{"formula": "ZrRhAl5", "sg": "P4/mmm", "case": "neutral Rh-on-Zr antisite, 28-atom cell, from the pure elements", "xc": "hybrid DFT (HSE06)", "remark": "doubtful: it includes the strain energy of another functional's geometry", "formation energy E_f [eV]": 0.76}
{"formula": "monoclinic MgCoZn12", "sg": "C2/m", "case": "neutral antisite Co on the Zn sublattice (site 2 of 4), 28-atom supercell, elemental reference states", "xc": "DFT (PBEsol)", "formation energy E_f [eV]": -0.23}